DD-PBE0 on HSE06 geometries run on monoclinic HfO₂ in P2₁/c, no. 14, Y atom occupying a Hf lattice site next to a Nb atom occupying a Hf lattice site (Y_Hf–Nb_Hf), charge +1, spin 1/2, about C1 symmetry, nucleus: O with 3 Hf at 2.03 to 2.16 Å, 2.74 Å from the atom with the most spin finished: isotropic ¹⁷O hyperfine coupling a = -10.0 MHz, axial ¹⁷O hyperfine coupling b (A∥ = a + 2b) = -11.1 MHz, quadrupole coupling eQVzz/h of ¹⁷O = -1.36 MHz, net spin on the atom (in its Voronoi cell) = 0.064 electrons
HSE06 hybrid DFT run on α-Al₂O₃, Pt atom occupying an Al lattice site (Pt_Al), charge -2, spin 1/2, about C1 symmetry, nucleus: O with 3 Al at 1.81 to 1.84 Å and 1 Pt at 2.01 Å, 2.01 Å from the atom with the most spin (remark: this charge is never the stable one) finished: isotropic ¹⁷O hyperfine coupling a = -7.02 MHz, axial ¹⁷O hyperfine coupling b (A∥ = a + 2b) = -7.39 MHz, quadrupole coupling eQVzz/h of ¹⁷O = 1.79 MHz, field-gradient asymmetry η = 0.46, net spin on the atom (in its Voronoi cell) = 0.047 electrons, net s spin on the atom (in its PAW sphere) = 0.001 electrons
PBEsol on HSE06 geometries run on HfZrO4 in Pc, Ta on Hf's site next to interstitial H, polar orthorhombic phase, Hf and Zr in alternate (001) planes, charge +1, spin 1/2, about C1 symmetry, nucleus: O with 1 Hf at 2.12 Å, 2 Zr at 2.15 to 2.23 Å and 1 Ta at 2.22 Å, 2.22 Å from the atom with the most spin (remark: this charge is never the stable one) finished: isotropic ¹⁷O hyperfine coupling a = 0.81 MHz, axial ¹⁷O hyperfine coupling b (A∥ = a + 2b) = -3.48 MHz, quadrupole coupling eQVzz/h of ¹⁷O = 0.84 MHz, net spin on the atom (in its Voronoi cell) = 0.038 electrons
HSE06 hybrid DFT run on quartz (SiO₂) in P3₂21, no. 154, K interstitial defect next to a Zr atom occupying a Si lattice site (Kᵢ–Zr_Si), charge 0, spin 1/2, about C1 symmetry, nucleus: O with 1 Si at 1.58 Å, 1 Zr at 2.03 Å and 1 K at 2.65 Å, 2.03 Å from the atom with the most spin (remark: this charge is never the stable one) finished: isotropic ¹⁷O hyperfine coupling a = -3.51 MHz, axial ¹⁷O hyperfine coupling b (A∥ = a + 2b) = -3.22 MHz, quadrupole coupling eQVzz/h of ¹⁷O = -2.86 MHz, field-gradient asymmetry η = 0.54, net spin on the atom (in its Voronoi cell) = 0.052 electrons, net p spin on the atom (in its PAW sphere) = 0.009 electrons
HSE06 hybrid DFT run on monoclinic ZrO2 in P21/c, Nb on Zr's site next to interstitial O, charge 0, spin 1/2, about C1 symmetry, nucleus: O with 3 Zr at 2.04 to 2.18 Å, 2.56 Å from the atom with the most spin (remark: this charge is never the stable one) finished: isotropic ¹⁷O hyperfine coupling a = -7.24 MHz, axial ¹⁷O hyperfine coupling b (A∥ = a + 2b) = -5.16 MHz, quadrupole coupling eQVzz/h of ¹⁷O = -0.88 MHz, field-gradient asymmetry η = 0.89, net spin on the atom (in its Voronoi cell) = 0.028 electrons, net s spin on the atom (in its PAW sphere) = 0.001 electrons
HSE06 hybrid DFT run on beta-Ga₂O₃ in C2/m, no. 12, Pd atom occupying a Ga lattice site (Pd_Ga), charge 0, spin 1/2, on the Ga site with 6 O at a mean 2.00 Å, about C1 symmetry, nucleus: O with 2 Ga at 1.81 to 1.89 Å and 1 Pd at 2.17 Å, 2.17 Å from the atom with the most spin finished: isotropic ¹⁷O hyperfine coupling a = -90.5 MHz, axial ¹⁷O hyperfine coupling b (A∥ = a + 2b) = -26.3 MHz, quadrupole coupling eQVzz/h of ¹⁷O = 5.02 MHz, field-gradient asymmetry η = 0.50, net spin on the atom (in its Voronoi cell) = 0.157 electrons, net s spin on the atom (in its PAW sphere) = 0.011 electrons